First-principles data

CsKCl2F2 (space group I4mm) | r²SCAN shifted to the HSE06 gap | RI at 589 nm (polarization ⊥ c): 1.49 | index of refraction along c at a wavelength of 589 nm: 2.02
C2H10O3S (space group P21/c, No. 14) | r²SCAN+rVV10 shifted to the HSE06 gap | n at 589 nm along the indicatrix axis 46° from the crystallographic c axis: 1.54 | refractive index at 589 nm for light polarized at 30° to a: 1.58 | index of refraction along b at a wavelength of 589 nm: 1.59
FrRbO2 (space group C2/c, No. 15) | r²SCAN+rVV10 shifted to the HSE06 gap | refractive index at 589 nm for light polarized at 23° to a: 1.72 | n at 589 nm along the indicatrix axis 31° from the crystallographic c axis: 1.77 | index of refraction along b at a wavelength of 589 nm: 1.84
KLiYCl5 (space group C2/c) | r²SCAN+rVV10 shifted to the HSE06 gap | index of refraction along c at a wavelength of 589 nm: 1.65 | refractive index at 589 nm normal to the bc plane: 1.67 | index of refraction along b at a wavelength of 589 nm: 1.67
RbZn4SbO7 (space group P63mc, No. 186) | r²SCAN shifted to the HSE06 gap | RI at 589 nm (polarization ⊥ c): 1.98 | index of refraction along c at a wavelength of 589 nm: 1.99
Cs3ScSe3 (space group C2/m, No. 12) | r²SCAN+rVV10 shifted to the HSE06 gap | n at 589 nm along the indicatrix axis 32° from the crystallographic c axis: 1.98 | index of refraction along b at a wavelength of 589 nm: 2.06 | refractive index at 589 nm for light polarized at 45° to a: 2.09
AgScTe2 (space group P-3m1, No. 164) | r²SCAN+rVV10 shifted to the HSE06 gap | RI at 589 nm (polarization ⊥ c): 4.98 | index of refraction along c at a wavelength of 589 nm: 3.78
RbMoF6 (space group Immm, No. 71) | r²SCAN+U shifted to the HSE06 gap | refractive index at 589 nm for light polarized along a: 1.41 | index of refraction along b at a wavelength of 589 nm: 1.42 | index of refraction along c at a wavelength of 589 nm: 1.41
RbAuC2 (space group P4/mmm, No. 123) | r²SCAN shifted to the HSE06 gap + SOC | RI at 589 nm (polarization ⊥ c): 1.76 | index of refraction along c at a wavelength of 589 nm: 2.72
C14H14BrF3O2 (space group P-1, No. 2) | r²SCAN+rVV10 shifted to the HSE06 gap | refractive index at 589 nm in a direction 41° from the b axis: 1.59 | refractive index at 589 nm for light polarized at 37° to a: 1.73 | n at 589 nm along the indicatrix axis 28° from the crystallographic c axis: 1.81
RbClO2 (space group Cmcm) | r²SCAN shifted to the HSE06 gap | refractive index at 589 nm for light polarized along a: 1.79 | index of refraction along b at a wavelength of 589 nm: 1.59 | index of refraction along c at a wavelength of 589 nm: 1.50
RbK3In2Br6 (space group C2/m, No. 12) | r²SCAN+rVV10 shifted to the HSE06 gap | index of refraction along b at a wavelength of 589 nm: 1.90 | n at 589 nm along the indicatrix axis 46° from the crystallographic c axis: 1.91 | refractive index at 589 nm for light polarized at 32° to a: 1.91
Li6TlNbO6 (space group R-3m, No. 166) | r²SCAN shifted to the HSE06 gap + SOC | RI at 589 nm (polarization ⊥ c): 2.22 | index of refraction along c at a wavelength of 589 nm: 2.14
Tl3PuSb2S6 (space group P-1, No. 2) | r²SCAN+rVV10 shifted to the HSE06 gap | n at 589 nm along the indicatrix axis 14° from the crystallographic c axis: 3.24 | refractive index at 589 nm in a direction 37° from the b axis: 3.37 | refractive index at 589 nm for light polarized at 48° to a: 3.40
LiCrGeTe3 (space group P21/m, No. 11) | r²SCAN+rVV10 shifted to the HSE06 gap | index of refraction along b at a wavelength of 589 nm: 4.69 | refractive index at 589 nm for light polarized at 26° to a: 3.91 | n at 589 nm along the indicatrix axis 17° from the crystallographic c axis: 4.18
KAgZrSeS2 (space group P21/m, No. 11) | r²SCAN shifted to the HSE06 gap | refractive index at 589 nm for light polarized at 18° to a: 2.62 | index of refraction along b at a wavelength of 589 nm: 3.05 | n at 589 nm along the indicatrix axis 37° from the crystallographic c axis: 3.13
C6H10S2 (space group P21/c, No. 14) | r²SCAN+rVV10 shifted to the HSE06 gap | index of refraction along b at a wavelength of 589 nm: 1.75 | index of refraction at 589 nm for light polarized perpendicular to the ab-plane: 1.77 | refractive index at 589 nm for light polarized along a: 1.92
C15H14N2OSe (space group P-1, No. 2) | r²SCAN+rVV10 shifted to the HSE06 gap | refractive index at 589 nm in a direction 41° from the b axis: 1.69 | n at 589 nm along the indicatrix axis 34° from the crystallographic c axis: 2.11 | refractive index at 589 nm for light polarized at 30° to a: 2.44
Tl3Ag(SeO4)2 (space group P-3m1, No. 164) | r²SCAN shifted to the HSE06 gap | RI at 589 nm (polarization ⊥ c): 2.02 | index of refraction along c at a wavelength of 589 nm: 2.08
Ca3Ti2O7 (space group Imm2, No. 44) | r²SCAN shifted to the HSE06 gap | refractive index at 589 nm for light polarized along a: 2.15 | index of refraction along b at a wavelength of 589 nm: 2.19 | index of refraction along c at a wavelength of 589 nm: 2.14; vs experimental value: Ca3Ti2O7 (Cmc21): refractive index 2.22 (at 589 nm, in the basal plane), refractive index 2.16 (at 589 nm, along c)
Na3Mg2WO6 (space group C2/m, No. 12) | r²SCAN+U shifted to the HSE06 gap | index of refraction along b at a wavelength of 589 nm: 1.76 | n (λ = 589 nm, E nearly ⊥ ab): 1.91 | refractive index at 589 nm for light polarized at 8° to a: 2.06
Cs3RbNp2Se6 (space group C2/m, No. 12) | r²SCAN+rVV10 shifted to the HSE06 gap | n at 589 nm along the indicatrix axis 8° from the crystallographic c axis: 2.32 | refractive index at 589 nm in a direction 4° from the b axis: 2.43 | refractive index (589 nm, nearly ⊥ bc plane): 2.78
Ba2OIF (space group Cmme) | r²SCAN+rVV10 shifted to the HSE06 gap | refractive index at 589 nm for light polarized along a: 1.93 | index of refraction along b at a wavelength of 589 nm: 1.87 | index of refraction along c at a wavelength of 589 nm: 1.91
Y6PuO12 (space group R-3) | r²SCAN shifted to the HSE06 gap | RI at 589 nm (polarization ⊥ c): 2.07 | index of refraction along c at a wavelength of 589 nm: 2.01
CsCr3V2Se8 (space group C2/m, No. 12) | r²SCAN shifted to the HSE06 gap | n (λ = 589 nm, E nearly ⊥ ab): 2.96 | refractive index at 589 nm for light polarized at 5° to a: 3.38 | index of refraction along b at a wavelength of 589 nm: 3.63
SrLaCuSe3 (space group P21/m, No. 11) | r²SCAN+rVV10 shifted to the HSE06 gap | refractive index at 589 nm for light polarized at 37° to a: 2.63 | n at 589 nm along the indicatrix axis 48° from the crystallographic c axis: 2.77 | index of refraction along b at a wavelength of 589 nm: 2.79
needle-like SrHfSe3 (space group Pnma, No. 62) | r²SCAN+rVV10 shifted to the HSE06 gap | refractive index at 589 nm for light polarized along a: 3.06 | index of refraction along b at a wavelength of 589 nm: 3.49 | index of refraction along c at a wavelength of 589 nm: 3.06
Sc4O4S3 (space group Amm2, No. 38) | r²SCAN shifted to the HSE06 gap | refractive index at 589 nm for light polarized along a: 3.21 | index of refraction along b at a wavelength of 589 nm: 2.55 | index of refraction along c at a wavelength of 589 nm: 2.38
C11H7Br2N5O6 (space group P-1, No. 2) | r²SCAN+rVV10 shifted to the HSE06 gap | n at 589 nm along the indicatrix axis 24° from the crystallographic c axis: 1.55 | refractive index at 589 nm in a direction 34° from the b axis: 2.06 | refractive index at 589 nm for light polarized at 30° to a: 2.21
Pb3Zn3PoO6(PO4)2 (space group P321, No. 150) | r²SCAN shifted to the HSE06 gap | RI at 589 nm (polarization ⊥ c): 2.03 | index of refraction along c at a wavelength of 589 nm: 2.02
BaYAuSe3 (space group P21/m) | r²SCAN+rVV10 shifted to the HSE06 gap | index of refraction along b at a wavelength of 589 nm: 2.86 | n (λ = 589 nm, E nearly ⊥ ab): 2.90 | refractive index at 589 nm for light polarized at 3° to a: 3.10
SrPbCdO4 (space group P2/m, No. 10) | r²SCAN shifted to the HSE06 gap | refractive index at 589 nm for light polarized at 11° to a: 2.27 | index of refraction along b at a wavelength of 589 nm: 2.27 | n at 589 nm along the indicatrix axis 10° from the crystallographic c axis: 2.32